1. L10 PtHg, (100) slab: r²SCAN vacuum work function 4.40 eV
2. Sr2HfTaO6 in P21/c, (010) surface: r²SCAN vacuum work function 2.76 eV
3. Hf6ON2 in P-31m, trigonal, (0001) slab: r²SCAN vacuum work function 4.44 eV
4. SrCu2Si2 in I4/mmm, tetragonal, (102) slab: r²SCAN vacuum work function 3.16 eV
5. Ni5Si4 in P21/m, (210) surface, no spin: r²SCAN vacuum work function 4.72 eV
6. Zr2MoC3 in P63/mmc, hexagonal, (10-10) slab: r²SCAN vacuum work function 3.53 eV
7. LaCuSb2 in P4/nmm, tetragonal, (111) slab: r²SCAN+rVV10 vacuum work function 3.80 eV
8. TiHgGa2 in P4/mmm, (101) surface: r²SCAN vacuum work function 4.33 eV
9. CaLaSbO in P4/nmm, (001) surface: r²SCAN+rVV10 vacuum work function 3.60 eV
10. NbV2Si in P42/mmc, tetragonal, (211) slab: r²SCAN vacuum work function 3.94 eV
11. Ti2MnCo3 in R-3m, (02-21) surface: r²SCAN vacuum work function 4.05 eV
12. HfTi4N5 in I4/mmm, tetragonal, (110) slab: r²SCAN vacuum work function 2.52 eV